According to rev-vdW-DF2, the reaction AlF3* → AlF2* + F* on Al-terminated γ-TiAl(110) has an Al-F bond length in the transition state (breaking bond) of 3.05 angstrom, a ν‡ (magnitude of the imaginary frequency, fixed slab) of 121 cm⁻¹, a transition-state net Bader charge of the adsorbate of -1.61 e and a ΔZPE‡ (forward) of -0.03 eV.

According to rev-vdW-DF2, the dissociation of adsorbed AlClF2 into adsorbed AlClF and F on the Al/Rh-terminated RhAl(110) surface has an Al-F bond length in the transition state (breaking bond) of 3.02 angstrom, a ν‡ (magnitude of the imaginary frequency, fixed slab) of 78 cm⁻¹, a transition-state net Bader charge of the adsorbate of -0.56 e and a ΔZPE‡ (forward) of -0.02 eV.

At the rev-vdW-DF2 level, the surface reaction Al(CH3CH(CH2)CH3)F(ads) → Al(CH3CH(CH2)CH3)(ads) + F(ads) on IrAl(110) with Al/Ir termination shows an Al-F bond length in the transition state (breaking bond) of 2.49 angstrom, a ν‡ (magnitude of the imaginary frequency, fixed slab) of 149 cm⁻¹, a transition-state net Bader charge of the adsorbate of 0.32 e and a ΔZPE‡ (forward) of -0.01 eV.

According to rev-vdW-DF2, the elementary step AlH3F* + * → AlH3* + F* on Al3Ti(110) with Al termination has an Al-F bond length in the transition state (breaking bond) of 3.26 angstrom, a ν‡ (magnitude of the imaginary frequency, fixed slab) of 81 cm⁻¹, a transition-state net Bader charge of the adsorbate of -1.95 e and a ΔZPE‡ (forward) of 0.00 eV.

At the rev-vdW-DF2 level, the elementary step AlCl3F* + * → AlCl3* + F* on Al3Ta(110) with Al termination shows an Al-F bond length in the transition state (breaking bond) of 3.09 angstrom, a ν‡ (magnitude of the imaginary frequency, fixed slab) of 96 cm⁻¹, a transition-state net Bader charge of the adsorbate of -1.97 e and a ΔZPE‡ (forward) of -0.02 eV.

According to rev-vdW-DF2, the dissociation of adsorbed AlF2I into adsorbed AlFI and F on the Al/Ni-terminated NiAl(110) surface has an Al-F bond length in the transition state (breaking bond) of 3.04 angstrom, a ν‡ (magnitude of the imaginary frequency, fixed slab) of 35 cm⁻¹, a transition-state net Bader charge of the adsorbate of -0.66 e and a ΔZPE‡ (forward) of -0.01 eV.